DFT results

At the DFT-HSE06 level, ScSr₄Ba (Amm2) shows a DOS within ~0.2 eV of EF of 1.385 states/eV per atom.

According to DFT-PBEsol, VGaGe (P3112) (on the lattice of VSiGe) has a DOS within ~0.2 eV of EF of 0.552 states/eV per atom.

At the DFT-r2SCAN level, Cu₄N (Pm3̄m) (at the lattice parameters of Co₄N) shows a DOS within ~0.2 eV of EF of 0.294 states/eV per atom, a Voigt–Reuss–Hill shear modulus of 79.98 GPa, a polycrystalline Young's modulus (Hill) of 216.5 GPa, an elastic stiffness coefficient c12 of 153.2 GPa, an elastic stiffness coefficient c44 of 53.94 GPa and a Poisson's ratio (Hill) of 0.354.

At the r2SCAN+rVV10 level, SnInNb₆ (Pm3̄) shows a DOS within ~0.2 eV of EF of 1.433 states/eV per atom.

At the revTPSS level, NaRuS2 (P-3m1) shows a DOS within ~0.2 eV of EF of 1.069 states/eV per atom and an average electron speed at the Fermi level of 1.928 10⁵ m/s.

At the DFT-PBEsol level, GaV₂Ge (P6₃/mmc) (remark: doubtful) shows a DOS within ~0.2 eV of EF of 0.869 states/eV per atom.

At the rev-vdW-DF2+SOC level, RuY (P6₃/mmc) shows a DOS within ~0.2 eV of EF of 0.440 states/eV per atom.

At the optPBE-vdW level, GaZr₄Si (I422) (at p = 6 GPa) shows a DOS within ~0.2 eV of EF of 0.739 states/eV per atom.

According to HSE12, Cu₄Si (I4/m) (uniaxial strain ε = +0.5% along [110]) has a DOS within ~0.2 eV of EF of 0.162 states/eV per atom.

According to DFT-HSE06, Cu₆Ni (C2/m) has a DOS within ~0.2 eV of EF of 0.279 states/eV per atom.

According to DFT-HSE06, Mg4CeNdSi4 (I4/mmm) has a DOS within ~0.2 eV of EF of 0.254 states/eV per atom, an electron spin polarization in an energy window around EF of 3.62 % and a largest single-site spin moment (m_max) of 3.053 Bohr magnetons.

According to DFT-PBEsol, Al₃Ni₃Co₂ (Amm2) has a DOS within ~0.2 eV of EF of 0.687 states/eV per atom, an electron spin polarization in an energy window around EF of -52.59 % and a largest single-site spin moment (m_max) of 0.753 Bohr magnetons.

At the DFT-PBEsol level, Sn₃In₃Ir₄ (P2/m) shows a DOS within ~0.2 eV of EF of 0.393 states/eV per atom, a Voigt–Reuss–Hill shear modulus of 51.92 GPa, a polycrystalline Young's modulus (Hill) of 139.8 GPa, a Poisson's ratio (Hill) of 0.346, a vL (polycrystal) of 4.174 km s⁻¹ and an aggregate shear-wave velocity VS of 2.026 km s⁻¹.

According to DFT-PBEsol, CrSbO4 (Cmmm) has a DOS within ~0.2 eV of EF of 0.107 states/eV per atom, an electron spin polarization in an energy window around EF of 76.02 %, a Voigt–Reuss–Hill shear modulus of 106.9 GPa, a polycrystalline Young's modulus (Hill) of 275.6 GPa, a largest single-site spin moment (m_max) of 2.736 Bohr magnetons and a Poisson's ratio (Hill) of 0.288.

At the DFT-HSE06 level, SiTe₂ (P6₃/mmc) (remark: doubtful) shows a DOS within ~0.2 eV of EF of 0.506 states/eV per atom.

At the LDA (VWN) level, CaHgGe (P4/nmm) shows a DOS within ~0.2 eV of EF of 0.308 states/eV per atom.